First-principles data

a bilayer of α-In2Se3-type In2Te3 (fourfold side up) on α-In2Se3-type In2Te3 (fourfold side down) in AbBcA CaBbC stacking, sites lettered from the bottom, anions in capitals
functional: rev-vdW-DF2
remark: not checked against measurements; a layer's own planes slip at some shifts, so it may keep its form only by symmetry; a layer's own planes begin to slip between the stable stackings; sensitive to the choice of valence shells
energy relative to AbBcA BcAaB stacking: 43.85 meV per unit cell